compound & theory & remark & result \\
\hline
Hf$_{0.7}$Y$_{0.3}$O$_{1.85}$ in contact with GaN & r2SCAN meta-GGA & a learned potential made the glass & insulator density 7.86 g/cm³; insulator's optical permittivity 4.01 \\
Zr$_{0.8}$La$_{0.2}$O$_{1.16}$N$_{0.5}$ in contact with 4H-SiC & r2SCAN meta-GGA & a learned potential made the glass & insulator density 5.59 g/cm³; insulator's optical permittivity 5.46 \\
Al$_{0.6}$B$_{0.4}$O$_{0.6}$N$_{0.6}$ in contact with GaN & r2SCAN meta-GGA & a learned potential made the glass & insulator density 2.43 g/cm³; insulator's optical permittivity 3.00 \\
Sr$_{0.9}$Zr$_{0.1}$O$_{1.1}$ in contact with 4H-SiC & r2SCAN meta-GGA & a learned potential made the glass & insulator density 4.19 g/cm³; insulator's optical permittivity 3.26 \\
InYO$_3$ in contact with 4H-SiC & r2SCAN meta-GGA & a learned potential made the glass & insulator density 5.75 g/cm³; insulator's optical permittivity 3.98 \\
Hf$_{0.8}$Ti$_{0.2}$O$_2$ in contact with 4H-SiC & r2SCAN meta-GGA & a learned potential made the glass & insulator density 7.80 g/cm³; insulator's optical permittivity 4.19 \\
amorphous La0.6Sc0.4O1.5 on 4H-SiC & r2SCAN meta-GGA & a learned potential made the glass & insulator density 5.27 g/cm³; insulator's optical permittivity 4.15 \\
Al$_{0.7}$Sc$_{0.3}$O$_{1.5}$ in contact with GaN & r2SCAN meta-GGA & a learned potential made the glass & insulator density 3.10 g/cm³; insulator's optical permittivity 3.08 \\
amorphous Al0.5Hf0.5O1.27N0.32 on GaN & r2SCAN meta-GGA & a learned potential made the glass & insulator density 6.58 g/cm³; insulator's optical permittivity 3.88 \\
P$_{0.9}$Al$_{0.1}$O$_{2.4}$ in contact with GaN & r2SCAN meta-GGA & a learned potential made the glass & insulator density 1.85 g/cm³; insulator's optical permittivity 1.94 \\
Al$_{0.6}$Pr$_{0.4}$O$_{1.5}$ in contact with GaN & r2SCAN meta-GGA & a learned potential made the glass & insulator density 4.57 g/cm³; insulator's optical permittivity 3.27 \\
amorphous HfTiO4 on GaN & r2SCAN meta-GGA & a learned potential made the glass & insulator density 6.18 g/cm³; insulator's optical permittivity 4.40 \\
Hf$_{0.7}$Ca$_{0.3}$O$_{1.7}$ in contact with GaN & r2SCAN meta-GGA & a learned potential made the glass & insulator density 7.23 g/cm³; insulator's optical permittivity 3.72 \\
Al$_{0.9}$Zn$_{0.1}$O$_{1.45}$ in contact with GaN & r2SCAN meta-GGA & a learned potential made the glass & insulator density 2.90 g/cm³; insulator's optical permittivity 2.59 \\
AlN in contact with GaN & r2SCAN meta-GGA & a learned potential made the glass & insulator density 2.82 g/cm³; insulator's optical permittivity 4.18 \\
Ga$_{0.6}$Zr$_{0.4}$O$_{1.03}$N$_{0.44}$ in contact with GaN & r2SCAN meta-GGA & a learned potential made the glass & insulator density 5.17 g/cm³; insulator's optical permittivity 4.59 \\
DyYO$_3$ in contact with 4H-SiC & r2SCAN meta-GGA & a learned potential made the glass & insulator density 6.57 g/cm³; insulator's optical permittivity 3.78 \\
MgO in contact with 4H-SiC & r2SCAN meta-GGA & a learned potential made the glass & insulator density 2.91 g/cm³; insulator's optical permittivity 2.90 \\
Al$_{0.5}$P$_{0.5}$O$_{1.71}$N$_{0.19}$ in contact with GaN & r2SCAN meta-GGA & a learned potential made the glass & insulator density 2.34 g/cm³; insulator's optical permittivity 2.28 \\
amorphous B0.5Hf0.5O1.27N0.32 on GaN & r2SCAN meta-GGA & a learned potential made the glass & insulator density 5.99 g/cm³; insulator's optical permittivity 3.56 \\
Zn$_{0.8}$Si$_{0.2}$O$_{1.2}$ in contact with 4H-SiC & r2SCAN meta-GGA & a learned potential made the glass & insulator density 4.52 g/cm³; insulator's optical permittivity 3.34 \\
Al$_{0.9}$Si$_{0.1}$O$_{1.55}$ in contact with 4H-SiC & r2SCAN meta-GGA & a learned potential made the glass & insulator density 2.67 g/cm³; insulator's optical permittivity 2.49 \\
amorphous AlPO4 on GaN & r2SCAN meta-GGA & a learned potential made the glass & insulator density 2.14 g/cm³; insulator's optical permittivity 2.07 \\
amorphous Al0.5Si0.5O1.07N0.46 on GaN & r2SCAN meta-GGA & a learned potential made the glass & insulator density 2.55 g/cm³; insulator's optical permittivity 2.74 \\
Al$_{0.7}$Sn$_{0.3}$O$_{1.2}$N$_{0.3}$ in contact with GaN & r2SCAN meta-GGA & a learned potential made the glass & insulator density 4.08 g/cm³; insulator's optical permittivity 3.54 \\
Si$_{0.9}$Sc$_{0.1}$O$_{1.95}$ in contact with GaN & r2SCAN meta-GGA & a learned potential made the glass & insulator density 2.34 g/cm³; insulator's optical permittivity 2.26 \\
Y$_2$O$_3$ in contact with 4H-SiC & r2SCAN meta-GGA & a learned potential made the glass & insulator density 5.00 g/cm³; insulator's optical permittivity 3.81 \\
Si$_{0.9}$Dy$_{0.1}$O$_{1.95}$ in contact with 4H-SiC & r2SCAN meta-GGA & a learned potential made the glass & insulator density 2.78 g/cm³; insulator's optical permittivity 2.26 \\
amorphous AlBN2 on GaN & r2SCAN meta-GGA & a learned potential made the glass & insulator density 2.50 g/cm³; insulator's optical permittivity 3.81 \\
Sn$_{0.8}$Hf$_{0.2}$O$_{1.22}$N$_{0.52}$ in contact with GaN & r2SCAN meta-GGA & a learned potential made the glass & insulator density 6.53 g/cm³ \\
Y$_{0.5}$Zr$_{0.5}$O$_{1.27}$N$_{0.32}$ in contact with 4H-SiC & r2SCAN meta-GGA & a learned potential made the glass & insulator density 5.15 g/cm³; insulator's optical permittivity 4.63 \\
Zn$_{0.8}$Si$_{0.2}$O$_{1.2}$ in contact with GaN & r2SCAN meta-GGA & a learned potential made the glass & insulator density 4.52 g/cm³; insulator's optical permittivity 3.34 \\